[scalar-relativistic PBE0] single gas-phase pair of neutral Li and Au atoms, lowest electronic state found, relative to the separate atoms (remark: not checked against measurements): interaction energy (1.5 Å apart) = 1.744 eV, interaction energy (1.6 Å apart) = 0.165 eV, interaction energy (1.8 Å apart) = -1.656 eV
[r2SCAN] amorphous In-Zn oxide (In:Zn = 1:3), O atom (neighbours Zn at 1.97 Å (which has 5 O), In at 2.06 Å (3 O), In at 2.28 Å (6 O); 3.36 Å from the defect) at an O vacancy (charge +1; the missing O was bonded to 2 In and 2 Zn; nearest metals In at 1.8 Å, In at 2.3 Å, Zn at 2.5 Å, Zn at 2.9 Å and Zn at 2.9 Å) (remark: a learned potential made the glass; it may ionize in a larger cell; this form is never the stable one in HSE06): net s spin on the atom (in its PAW sphere) = 0.005 electrons, net p spin on the atom (in its PAW sphere) = 0.072 electrons
[PBEsol] rutile tin dioxide [P42/mnm, No. 136], Si_Sn-V_Sn associate, in the lowest form on its migration path (remark: a rival form or path lies close; not checked against measurements): relaxation volume (charge -4, Fermi level at the valence band top) = -4.0 Å³, relaxation volume (charge -4, Fermi level at the conduction band bottom) = -38.4 Å³
[ωB97X-D3(BJ)] product complex of the gas-phase reaction Ru(C2H5)Cp(CO)2 + Si(NH2)4 → Ru(NHSi(NH2)3)(C2H5)(CO)2 + CpH, singlet; second reactant: a molecular model of an amino group; surface modeled: silicon nitride: H-C distance (bond that the reaction forms) = 1.10 Å, H-C Mayer bond order (bond that the reaction forms) = 0.88
[LAK on r2SCAN geometries] a-In–Ga–Zn–O with cation ratio In:Ga:Zn = 4:1:1, In atom (bonded to 6 O at 2.12 to 2.26 Å), defect-free, quenched sample 3 (remark: such values missed their lab check, which had only other elements; a learned potential made the glass; the sign means little, as η is near 1): quadrupole coupling C_Q of ¹¹⁵In = 113 MHz
[RPBE on rescaled rev-vdW-DF2 geometries] Ge_Co defect at a site 4.0 Å under the (0001) surface of ferromagnetically ordered Co (remark: the same calculation in rev-vdW-DF2 missed its lab check on pure metals): substitution energy (Ge taken from solid Ge, Co returned to ferromagnetic solid Co) = -0.15 eV
[HSE06 on r2SCAN geometries] amorphous InGaO_x (In/Ga = 2/1), In atom (bonded to 5 O; 3.92 Å from the defect) at an O vacancy holding one H (charge +1; as H on metal; the missing O was bonded to 2 In and 1 Ga; nearest metals In at 2.0 Å, In at 2.1 Å, Ga at 2.8 Å, In at 3.1 Å and Ga at 3.2 Å) (remark: such values missed their lab check, which had only other elements; a learned potential made the glass; includes a lasting rearrangement of the glass; the sign means little, as η is near 1): quadrupole coupling C_Q of ¹¹⁵In = 314 MHz
[r2SCAN on HSE06 geometries] diamond cubic silicon [Fd-3m, No. 227], B_Si-C_i associate, charge 0, spin 1/2, about C2v symmetry, nucleus: Si with 4 Si at 2.34 to 2.36 Å, 6.57 Å from the atom with the most spin, mean of 4 alike: net spin on the atom (in its Voronoi cell) = 0.005 electrons
[r2SCAN ΔSCF on r2SCAN+rVV10 geometries] bare monoclinic-phase HfO2 (-111) substrate, surface Hf atom (bonded to 6 O, and to N of the adsorbate; 0.9 Å below the adsorbate-free surface's top heavy atom; one of 3 alike) beside the adsorbed product of the step HfCp(NMe2)3 → Hf(C5H5)(NMe2)2* + NMe2*, coverage 0.76 per nm² (remark: its lab check passed, but had no case like this; its calibration, in a metal, may not carry over; the product may have lower forms; less sure for a transition metal in a compound): core-level Hf 4f7/2 binding energy (from the vacuum level of the adsorbate-free surface, calibrated to one measured line) = 21.47 eV
[transition-state theory on optB88-vdW//r2SCAN+rVV10] bare Ru(0001), reaction SiMe2Cl2 → SiC2H6* + Cl* + Cl* (in which further bonds part too; SiMe2Cl2 = dichlorodimethylsilane), 1.01 nm² cell, gas at 10 Pa (remark: r2SCAN+rVV10 missed its lab check on sticking probabilities; with estimated vibrations): log10 of the rate constant of the reaction from the adsorbed state in s⁻¹ (250 °C) = 7.3
[r2SCAN+rVV10] pristine NiAl(110), O atom (in C5CrO5; bonded to Cr, and to 2 Al and Ni of the surface) of reacted Cr(CO)6 (split into C5CrO5 (on Al and Ni) and CO (on Ni)), coverage 1.08 per nm² (remark: other products may be lower): bond length O-Cr = 2.22 Å, shortest bond length O-Al (to the surface) = 1.81 Å, longest bond length O-Al (to the surface) = 1.83 Å, bond length O-Ni (to the surface) = 2.04 Å, height above the adsorbate-free surface's top heavy atom = 1.0 Å
[LAK on r2SCAN geometries] amorphous InGaZnO4 of low density (5.24 g/cm³), Ga atom (bonded to 4 O; 3.77 Å from the defect) at an O vacancy (charge +2; the missing O was bonded to 1 Ga and 3 Zn; nearest metals Zn at 1.8 Å, Ga at 2.0 Å, Zn at 2.8 Å, Zn at 2.8 Å and In at 3.5 Å) (remark: such values missed their lab check; a learned potential made the glass; includes a lasting rearrangement of the glass): quadrupole coupling C_Q of ⁷¹Ga = -17.5 MHz
[PBEsol on HSE06 geometries] alpha-quartz silica, Hf_Si-V_O associate, charge -1, spin 1/2, about C1 symmetry, nucleus: Si with 3 O at 1.68 Å and 1 Hf at 2.62 Å, 2.62 Å from the atom with the most spin (remark: a lower, rearranged state exists): net spin on the atom (in its Voronoi cell) = 0.168 electrons
[rev-vdW-DF2//r2SCAN+rVV10] MgCl2(10-14), reaction Mg* + 2 Cl* + 2 HBr(g) → Mg vacancy + MgBr2(g) + 2 HCl(g) at a top Mg atom (originally bonded to 5 Cl), 1.56 nm² cell (remark: r2SCAN+rVV10 missed its lab check on which materials etch): overall reaction energy per atom removed = 2.91 eV
[B2GP-PLYP-D3(BJ)//ωB97X-D3(BJ)] gaseous Nb(NtBu)F, name: (tert-butylimido)fluoroniobium (remark: not checked against measurements; a ground state's spin is unsure): adiabatic electron affinity = 1.08 eV, anion vertical detachment energy = 1.40 eV
[optB88-vdW//rev-vdW-DF2] reaction Al(acac)* → Al* + acac* on Al/Rh-terminated RhAl(110), acac: acetylacetonate (remark: this method puts whole depositions too far uphill): reaction energy (each species adsorbed separately) = 1.56 eV